DFT results

Task: estimate the r2SCAN+rVV10 with HSE06 band edges result for I41/a SrMoO4(001) on Cmcm Ta3N5(110).
Answer: VBM of SrMoO4 relative to Ta3N5 -2.75 eV and CBM of SrMoO4 relative to Ta3N5 0.200 eV